Computed values

Crystal & Space group & Case & Method & Lattice thermal conductivity κ$_L$ of an individual 100 nm crystallite along the a axis [W/m·K] & Lattice thermal conductivity κ$_L$ of an individual 100 nm crystallite along the b axis [W/m·K] & Intragrain lattice thermal conductivity along c for a grain size of 100 nm [W/m·K] \\
\hline
monoclinic NbYO$_4$ & #13 & at 600 K & DFT (r2SCAN) & 3.1 & 2.7 & 3.4 \\